ωB97X-D3(BJ) run on gas-phase GaHF₂ + AlH₃ ligand-exchange product complex before dissociation into GaH₂F and AlH₂F, S = 0 finished: Ga-F bond length (bond that breaks during the reaction) = 3.70 Å, Mayer bond order of the reaction's scissile Ga–F bond = 0.00, Al-H bond length (bond that breaks during the reaction) = 3.61 Å, Mayer bond order of the reaction's scissile Al–H bond = 0.00, Ga–H distance (bond formed in the reaction) = 1.55 Å, Mayer bond order of the Ga–H bond formed in the reaction = 0.96
ωB97X-D3(BJ) run on ligand-exchange pathway from GaHF₂ + BH₃ to GaH₂F + BH₂F in the gas phase finished: first reactant's reacting Ga–F bond length = 1.74 Å, Mayer bond order of the reacting Ga-F bond in the first reactant = 1.01, Ga Hirshfeld charge (first reactant) = 0.68 e, second reactant's reacting B–H bond length = 1.20 Å, Mayer's bond order for the reacting boron-hydrogen bond in the second-listed reactant = 0.98, Hirshfeld atomic charge q(B) in the second reactant = 0.18 e